Computed values

- Na2MnSe2 (space group Ibam, orthorhombic), start: HSE06: G₀W₀@HSE06 HSE06+G0W0 band gap 3.86 eV, G0W0/HSE06 lowest spin-allowed direct bandgap 3.87 eV, splitting between majority- and minority-spin conduction band edges in HSE06-based G0W0 0.00 eV, VBM exchange splitting ΔE_ex (G₀W₀/HSE06) 0.00 eV